Simulation summary

PBE0 run on HfSSe (R3m, rhombohedral) finished: calculated electronic band gap = 1.7 eV
vdW-DF-cx run on copper indium oxide (R3̄m, rhombohedral), lattice parameters set to CuRhO₂ values finished: effective mass of electrons = 0.51 mₑ